Relaxed structures from a DFT study of the reaction SiH2(NEt2)2 → SiH2(NEt2)* + NEt2* (dissociative adsorption) on bare wurtzite ZnO(10-10)

They can include metastable forms and reference structures, such as a clean host or a free molecule. Learned potentials proposed many of the starting structures, and made any amorphous part.

A slab (C8H22N2O64SiZn64), relaxed in r2SCAN+rVV10 with the first 64 atoms held:
161
Lattice="12.9027 0 0 0 10.3924 0 0 0 27.5" pbc="T T F"
O 1.611 1.972 6
O 4.837 1.972 6
O 8.062 1.972 6
O 11.288 1.972 6
O 1.611 7.168 6
O 4.837 7.168 6
O 8.062 7.168 6
O 11.288 7.168 6
Zn 1.607 0.163 6.344
Zn 4.833 0.163 6.344
Zn 8.059 0.163 6.344
Zn 11.284 0.163 6.344
Zn 1.607 5.359 6.344
Zn 4.833 5.359 6.344
Zn 8.059 5.359 6.344
Zn 11.284 5.359 6.344
Zn 3.224 2.578 6.815
Zn 6.45 2.578 6.815
Zn 9.675 2.578 6.815
Zn 12.901 2.578 6.815
Zn 3.224 7.774 6.815
Zn 6.45 7.774 6.815
Zn 9.675 7.774 6.815
Zn 12.901 7.774 6.815
O 3.22 4.541 6.964
O 6.446 4.541 6.964
O 9.671 4.541 6.964
O 12.897 4.541 6.964
O 3.22 9.737 6.964
O 6.446 9.737 6.964
O 9.671 9.737 6.964
O 12.897 9.737 6.964
O 0.003 1.941 8.765
O 3.228 1.941 8.765
O 6.454 1.941 8.765
O 9.68 1.941 8.765
O 0.003 7.137 8.765
O 3.228 7.137 8.765
O 6.454 7.137 8.765
O 9.68 7.137 8.765
Zn -0.001 5.179 8.878
Zn 3.225 5.179 8.878
Zn 6.45 5.179 8.878
Zn 9.676 5.179 8.878
Zn -0.001 10.376 8.878
Zn 3.225 10.376 8.878
Zn 6.45 10.376 8.878
Zn 9.676 10.376 8.878
Zn 1.616 2.556 9.675
Zn 4.841 2.556 9.675
Zn 8.067 2.556 9.675
Zn 11.293 2.556 9.675
Zn 1.616 7.752 9.675
Zn 4.841 7.752 9.675
Zn 8.067 7.752 9.675
Zn 11.293 7.752 9.675
O 1.612 4.53 9.758
O 4.838 4.53 9.758
O 8.064 4.53 9.758
O 11.289 4.53 9.758
O 1.612 9.726 9.758
O 4.838 9.726 9.758
O 8.064 9.726 9.758
O 11.289 9.726 9.758
O 11.293 7.125 11.54
O 1.595 1.931 11.566
O 4.835 1.932 11.563
O 8.07 1.929 11.557
O 11.292 1.941 11.552
Zn 1.614 5.17 11.636
Zn 4.84 5.163 11.64
Zn 8.06 5.175 11.634
Zn 11.293 5.16 11.631
O 1.592 7.145 11.574
O 4.844 7.14 11.573
O 8.089 7.148 11.574
Zn 1.613 10.347 11.634
Zn 4.846 10.347 11.644
Zn 8.069 10.347 11.636
Zn 11.29 10.37 11.608
Zn 3.214 2.578 12.438
Zn 6.455 2.581 12.432
Zn 9.687 2.603 12.433
Zn 12.885 2.59 12.466
O 0.003 4.545 12.542
O 3.225 4.538 12.545
O 9.675 4.557 12.539
Zn 9.722 7.748 12.502
Zn 3.213 7.777 12.452
Zn 6.471 7.776 12.458
Zn 12.863 7.753 12.501
O 3.225 9.738 12.547
O 9.703 9.724 12.538
O 12.88 9.729 12.536
O 6.454 4.542 12.551
O 6.462 9.738 12.559
O 9.676 1.915 14.303
O 3.203 1.942 14.361
O 6.455 1.94 14.35
O 12.871 1.916 14.361
O 3.219 7.143 14.367
O 6.476 7.15 14.379
O 9.763 7.185 14.391
O 12.817 7.175 14.385
Zn 0.052 10.344 14.393
Zn 9.642 10.35 14.39
Zn 3.228 5.174 14.487
Zn 6.456 5.179 14.5
Zn 9.702 5.196 14.469
Zn 12.875 5.187 14.467
Zn 3.227 10.36 14.491
Zn 6.474 10.362 14.509
Zn 4.833 2.753 14.948
Zn 8.084 2.767 14.927
Zn 1.577 2.765 14.962
Zn 1.574 7.88 15.049
Zn 4.843 7.958 14.959
Zn 8.111 7.906 15.06
Zn 11.256 2.673 15.174
O 11.288 4.525 15.295
O 1.598 4.581 15.293
O 4.84 4.563 15.311
O 8.086 4.574 15.297
O 1.606 9.731 15.278
O 4.846 9.77 15.317
O 8.1 9.758 15.315
O 11.315 9.836 15.494
Zn 11.293 7.541 15.587
H 10.979 1.629 16.636
H 1.179 6.528 16.67
H 8.612 6.565 16.745
H 1.153 1.013 16.79
Si 11.224 0.142 16.991
H 0.937 8.236 17.296
H 8.781 8.304 17.286
H 12.677 3.055 17.454
C 0.933 7.166 17.538
N 11.33 7.359 17.476
C 8.816 7.25 17.585
H 10.026 10.109 17.731
C 0.792 1.151 17.819
N 12.552 0.258 18.036
H 1.447 3.212 17.963
C 0.534 2.627 18.113
H 12.422 5.648 18.093
C 12.488 6.751 18.112
C 10.159 6.907 18.209
H 1.737 6.987 18.255
H 8.004 7.091 18.297
H 1.615 0.788 18.444
H 10.192 5.815 18.371
H 0.194 2.778 19.138
H 12.483 7.024 19.182
H 10.18 7.353 19.223
H 11.748 9.172 19.244
C 12.562 9.899 19.29
H 0.589 9.318 19.352
C 12.422 0.373 20.534
H 11.503 0.96 20.496
H 0.36 1.06 20.643
H 12.394 10.135 21.426

A slab (C8H22N2O64SiZn64), relaxed in r2SCAN+rVV10 with the first 64 atoms held:
161
Lattice="12.9027 0 0 0 10.3924 0 0 0 27.5" pbc="T T F"
O 1.611 1.972 6
O 4.837 1.972 6
O 8.062 1.972 6
O 11.288 1.972 6
O 1.611 7.168 6
O 4.837 7.168 6
O 8.062 7.168 6
O 11.288 7.168 6
Zn 1.607 0.163 6.344
Zn 4.833 0.163 6.344
Zn 8.059 0.163 6.344
Zn 11.284 0.163 6.344
Zn 1.607 5.359 6.344
Zn 4.833 5.359 6.344
Zn 8.059 5.359 6.344
Zn 11.284 5.359 6.344
Zn 3.224 2.578 6.815
Zn 6.45 2.578 6.815
Zn 9.676 2.578 6.815
Zn 12.901 2.578 6.815
Zn 3.224 7.774 6.815
Zn 6.45 7.774 6.815
Zn 9.676 7.774 6.815
Zn 12.901 7.774 6.815
O 3.22 4.541 6.964
O 6.446 4.541 6.964
O 9.672 4.541 6.964
O 12.897 4.541 6.964
O 3.22 9.737 6.964
O 6.446 9.737 6.964
O 9.672 9.737 6.964
O 12.897 9.737 6.964
O 0.003 1.941 8.765
O 3.228 1.941 8.765
O 6.454 1.941 8.765
O 9.68 1.941 8.765
O 0.003 7.137 8.765
O 3.228 7.137 8.765
O 6.454 7.137 8.765
O 9.68 7.137 8.765
Zn -0.001 5.179 8.878
Zn 3.225 5.179 8.878
Zn 6.45 5.179 8.878
Zn 9.676 5.179 8.878
Zn -0.001 10.376 8.878
Zn 3.225 10.376 8.878
Zn 6.45 10.376 8.878
Zn 9.676 10.376 8.878
Zn 1.616 2.556 9.675
Zn 4.841 2.556 9.675
Zn 8.067 2.556 9.675
Zn 11.293 2.556 9.675
Zn 1.616 7.752 9.675
Zn 4.841 7.752 9.675
Zn 8.067 7.752 9.675
Zn 11.293 7.752 9.675
O 1.612 4.53 9.758
O 4.838 4.53 9.758
O 8.064 4.53 9.758
O 11.289 4.53 9.758
O 1.612 9.726 9.758
O 4.838 9.726 9.758
O 8.064 9.726 9.758
O 11.289 9.726 9.758
O 11.262 1.934 11.543
O 1.632 7.127 11.546
O 11.278 7.14 11.544
O 1.594 1.927 11.567
O 4.828 1.919 11.556
O 8.07 1.933 11.558
Zn 1.629 5.158 11.63
Zn 4.831 5.18 11.633
Zn 8.055 5.194 11.63
Zn 11.292 5.177 11.617
O 4.823 7.158 11.599
O 8.116 7.173 11.616
Zn 1.642 10.348 11.626
Zn 8.077 10.348 11.64
Zn 11.264 10.368 11.607
Zn 4.839 10.33 11.656
Zn 3.214 2.568 12.44
Zn 6.443 2.578 12.417
Zn 9.684 2.635 12.432
Zn 0.007 7.776 12.429
Zn 12.862 2.551 12.46
O 0 4.499 12.462
O 3.236 4.53 12.547
O 6.447 4.544 12.533
O 9.673 4.594 12.539
Zn 6.461 7.793 12.455
O 12.882 9.748 12.487
Zn 9.758 7.747 12.581
Zn 3.177 7.756 12.55
O 3.227 9.72 12.564
O 9.698 9.718 12.579
O 6.47 9.753 12.573
O 12.873 7.136 14.226
O 3.194 1.881 14.349
O 6.439 1.947 14.347
O 9.639 1.939 14.293
Zn 12.893 5.18 14.339
Zn 0.122 10.318 14.335
O 12.801 1.885 14.362
O 6.474 7.179 14.39
Zn 9.627 10.381 14.418
Zn 3.209 5.178 14.489
Zn 6.415 5.205 14.465
Zn 9.725 5.264 14.46
O 3.149 7.147 14.475
Zn 3.192 10.284 14.532
Zn 6.468 10.366 14.526
O 9.87 7.267 14.578
Zn 1.547 2.69 14.895
Zn 4.794 2.741 14.931
Zn 8.049 2.836 14.856
Zn 4.804 7.938 14.99
Zn 8.124 7.926 15.019
Zn 11.196 2.702 15.226
O 1.576 4.501 15.2
O 8.08 4.648 15.223
O 11.308 4.569 15.233
O 4.83 4.552 15.302
O 1.579 9.645 15.299
O 4.851 9.757 15.335
Zn 1.469 7.722 15.428
O 8.099 9.76 15.364
O 11.318 9.884 15.521
Zn 11.563 7.644 15.59
H 12.766 5.255 16.724
H 8.886 1.247 16.789
Si 11.602 0.254 16.949
N 0.166 7.314 16.999
H 0.13 0.598 17.077
N 10.863 1.86 17.136
H 8.929 3.847 17.148
H 2.29 5.643 17.408
C 0.149 5.929 17.525
C 9.439 1.764 17.582
H 12.676 2.818 17.562
H 0.514 9.24 17.727
C 8.796 3.095 17.929
C 11.684 2.745 18.017
H 11.259 3.747 17.962
H 11.049 9.819 18.039
H 7.721 2.948 18.06
C 1.476 5.474 18.117
C 0.509 8.223 18.11
H 1.447 4.399 18.308
H 12.265 5.842 18.287
H 9.379 1.095 18.45
H 1.553 8.049 18.404
H 9.183 3.499 18.866
H 1.717 5.97 19.06
H 11.484 8.032 19.105
C 12.544 8.102 19.358
H 12.315 1.313 19.528
C 11.812 2.28 19.458
H 10.842 2.193 19.948
H 12.406 3.004 20.02
H 12.803 7.224 19.951
H 12.681 8.979 19.995
